Computed values

| crystal | system | functional | remark | result |
|---|---|---|---|---|
| bare hexagonal La2O3(0001) surface | C atom (in C3H9Si; bonded to 3 H and Si; one of 3 alike) of reacted SiHMe3 (split into C3H9Si (on O) and H (on La)), areal coverage of 0.83 per square nanometer | PBEsol ΔSCF on r2SCAN+rVV10 geometries | not checked against measurements; other products may be lower; a little less sure, as it converged slowly | core-level C 1s binding-energy shift (relative to C bonded to 3 H and Si in gaseous SiHMe3) -1.08 eV |
| monoclinic HfO2(-111) hydroxylated to 2.3 bridged and 2.3 terminal OH groups/nm² | C atom (bonded to 3 H and C; one of 3 alike) of intact adsorbed tBuOH, areal coverage of 0.76 per square nanometer | r2SCAN ΔSCF on r2SCAN+rVV10 geometries | not checked against measurements | core-level C 1s binding-energy shift (relative to C bonded to 3 H and C in gaseous tBuOH) -0.50 eV; initial-state part of the C 1s shift (relative to C bonded to 3 H and C in gaseous tBuOH) 0.65 eV; final-state (screening) part of the C 1s shift (relative to C bonded to 3 H and C in gaseous tBuOH) -1.15 eV |
| amorphous Ta2O5 with a surface OH density of 4.7 nm⁻² | C atom (in C8H19N2Ta; bonded to N and 3 C) of the adsorbed product of the step O-H* + O-Ta(NtBu)(NEt2)2* → (O)2Ta(NtBu)(NEt2)* + HNEt2 (earlier: Ta(NtBu)(NEt2)3 binds at O-H and loses NEt2 as HNEt2), areal coverage of 0.79 per square nanometer | r2SCAN ΔSCF on r2SCAN+rVV10 geometries | not checked against measurements; one small patch, and a learned potential made the glass; the surface is metastable, as it has a lower form; the product may have lower forms | core-level C 1s binding-energy shift (relative to C bonded to N and 3 C in gaseous Ta(NtBu)(NEt2)3) -0.69 eV; initial-state part of the C 1s shift (relative to C bonded to N and 3 C in gaseous Ta(NtBu)(NEt2)3) 0.05 eV; final-state (screening) part of the C 1s shift (relative to C bonded to N and 3 C in gaseous Ta(NtBu)(NEt2)3) -0.74 eV |
| bare Ru(0001) | C atom (bonded to 3 H and C; one of 6 alike) of intact adsorbed 2,2,6,6-tetramethyl-3,5-heptanedione (enol), coverage 0.63 per nm² | RPBE ΔSCF on r2SCAN+rVV10 geometries | not checked against measurements | core-level C 1s binding-energy shift (relative to C bonded to 3 H and C in gaseous Hthd, a mean over 6 such atoms, after adding the adsorbate-free surface's work function) -1.44 eV |
| clean β-Si3N4(0001) slab | C atom (bonded to H and 2 C, and to Si of the surface) of intact adsorbed Pt(MeCp)Me3, areal coverage of 0.67 per square nanometer | PBEsol ΔSCF on r2SCAN+rVV10 geometries | not checked against measurements; the surface is metastable, as it has a lower form; partly dissociated, with a bond stretched by over 18%; at best metastable, as a reacted form is lower | core-level C 1s binding-energy shift (relative to C bonded to H, 2 C and Pt in gaseous Pt(MeCp)Me3, 1.41, 1.43 and 2.33 Å from its heavy neighbours) -0.45 eV |
| bare Ti(0001) | C atom (in C5H14NSi; bonded to 3 H and Si; one of 3 alike) of reacted SiMe3(NMe2) (split into C5H14NSi (on Ti) and H (on Ti)), coverage 0.84 per nm² | r2SCAN ΔSCF on r2SCAN+rVV10 geometries | not checked against measurements; other products may be lower; the hole is probably overscreened in this small cell; a charge-transfer final state, so the main line may lie higher | core-level C 1s binding-energy shift (relative to C bonded to 3 H and Si in gaseous SiMe3(NMe2), after adding the adsorbate-free surface's work function) 0.18 eV; screening part of the carbon 1s core-level shift measured from C with 3 H and one Si as bonded neighbours in SiMe3(NMe2) vapour (aligned to the vacuum level by adding the adsorbate-free work function) -1.36 eV |
| amorphous InGaZnO4 with 6.9 OH per nm² | C atom (in C6H16HfN2; bonded to 3 H and C; 2.7 Å above the adsorbate-free surface's top heavy atom) of the adsorbed product of the step O-H* + O-Hf(NEtMe)3* → (O)2Hf(NEtMe)2* + HNEtMe (earlier: Hf(NEtMe)4 binds at O-H and loses NEtMe as HNEtMe), coverage 0.86 per nm² | PBEsol ΔSCF on r2SCAN+rVV10 geometries | not checked against measurements; one small patch, and a learned potential made the glass; the surface is metastable, as it has a lower form; the product may have lower forms | carbon 1s core-electron binding energy shift (ΔCEBE) from the C site with 3 H and one C as bonded neighbours in an isolated TEMAH molecule 0.15 eV |
| (001)-oriented anatase TiO2 after surface hydroxylation (4.7 × 10¹⁴ terminal OH groups/cm²) | C atom (in C3H9O3Ti; bonded to 3 H and O; one of 3 alike) of the adsorbed product of the step O-H* + Ti(OMe)4 → O-Ti(OMe)3* + MeOH, areal coverage of 0.78 per square nanometer | r2SCAN ΔSCF on r2SCAN+rVV10 geometries | not checked against measurements; the real surface's full reconstruction is left out; the product may have lower forms | core-level C 1s binding-energy shift (relative to C bonded to 3 H and O in gaseous Ti(OMe)4) -0.20 eV; initial-state part of the C 1s shift (relative to C bonded to 3 H and O in gaseous Ti(OMe)4) 1.03 eV; final-state (screening) part of the C 1s shift (relative to C bonded to 3 H and O in gaseous Ti(OMe)4) -1.23 eV |
| a-SiO2 capped with 2.1 trimethylsiloxy and 2.1 OH groups per nm² | C atom (in C3H6O; bonded to O and 2 C, and to C of the surface) of reacted acetone (turned into C4H9O (with CH3 from the slab, on Si)), areal coverage of 0.69 per square nanometer | HSE06 ΔSCF on r2SCAN+rVV10 geometries | not checked against measurements; one small patch, and a learned potential made the glass; the surface is metastable, as it has a lower form; other products may be lower | core-level C 1s binding-energy shift (relative to C bonded to O and 2 C in gaseous acetone) -2.33 eV |
| pristine (-111) facet of m-ZrO2 | C atom (bonded to 3 H and N, and to Zr of the surface) of intact adsorbed HfCp(NMe2)3, areal coverage of 0.75 per square nanometer | HSE06 ΔSCF on r2SCAN+rVV10 geometries | not checked against measurements | ΔEB(C 1s) relative to C bound to one N and 3 H in gaseous (C5H5)Hf[N(CH3)2]3 0.02 eV |
| 4H-SiC | O_{C}-Al_{Si} pair, 4H polytype, charge +1, on the Si site with 4 C at 1.88 to 1.89 Å and the C site with 4 Si at 1.88 to 1.90 Å, atom: C with 3 Si at 1.84 to 1.87 Å and 1 Al at 1.94 Å, 1.9 Å from the defect | PBEsol ΔSCF on r2SCAN geometries | such values missed their lab check | carbon 1s core-electron binding energy minus its value at the same site in the defect-free lattice -0.16 eV; C 1s core-level shift with respect to the site-averaged pristine bulk value -0.19 eV |
| pristine W(110) | C atom (bonded to H and 2 C, and to W of the surface; C-C 1.44 to 1.47 Å, C-surface W 2.19 Å; one of 2 alike) of intact adsorbed benzaldehyde, areal coverage of 0.88 per square nanometer | RPBE ΔSCF on r2SCAN+rVV10 geometries | not checked against measurements | core-level C 1s binding-energy shift (relative to C bonded to H and 2 C in gaseous benzaldehyde, C-C 1.39 Å, after adding the adsorbate-free surface's work function) -2.03 eV |
| clean NiSi(010) slab (Miller indices referred to the Pnma cell with b shortest) | C atom (bonded to 3 H and C; one of 3 alike) of intact adsorbed tBuNH2, areal coverage of 0.89 per square nanometer | r2SCAN ΔSCF on r2SCAN+rVV10 geometries | not checked against measurements; the thin slab distorts; the surface is metastable, as it has a lower form | core-level C 1s binding-energy shift (relative to C bonded to 3 H and C in gaseous tBuNH2, after adding the adsorbate-free surface's work function) -0.51 eV; initial-state part of the C 1s shift (relative to C bonded to 3 H and C in gaseous tBuNH2, after adding the adsorbate-free surface's work function) 1.69 eV; final-state (screening) part of the C 1s shift (relative to C bonded to 3 H and C in gaseous tBuNH2, after adding the adsorbate-free surface's work function) -2.20 eV |
| hydroxyl-covered (0001) face of alpha-Al2O3 bearing 15.3 bridged OH groups per square nanometre | C atom (in a molecule with no bond to the surface; bonded to 2 H, N and C; one of 8 alike) of intact adsorbed Hf(NEt2)4, areal coverage of 0.73 per square nanometer | PBEsol ΔSCF on r2SCAN+rVV10 geometries | not checked against measurements | core-level C 1s binding-energy shift (relative to C bonded to 2 H, N and C in gaseous Hf(NEt2)4, a mean over 8 such atoms) -0.78 eV |
| pristine Al(111) | C atom (in CO; bonded to O, and to Al of the surface) of the adsorbed product of the step Co(C5H5)(CO)* → Co(C5H5)* + CO* (earlier: CoCp(CO)2 dissociates at its bond to CO), areal coverage of 0.91 per square nanometer | RPBE ΔSCF on r2SCAN+rVV10 geometries | not checked against measurements; the product may have lower forms | C 1s binding energy plus the adsorbate-free surface's work function, minus the 1s binding energy of C bonded to O and Co in gas-phase CoCp(CO)2 -3.03 eV |
| clean (10-10) surface of AlN | C atom (bonded to O and Co, and to N of the surface) of intact adsorbed CoCp(CO)2, areal coverage of 1.08 per square nanometer | r2SCAN ΔSCF on r2SCAN+rVV10 geometries | not checked against measurements; less sure, as electrons probably drifted into a level that the hole pulls down | core-level C 1s binding-energy shift (relative to C bonded to O and Co in gaseous CoCp(CO)2) -0.72 eV; final-state (screening) part of the C 1s shift (relative to C bonded to O and Co in gaseous CoCp(CO)2) -1.79 eV |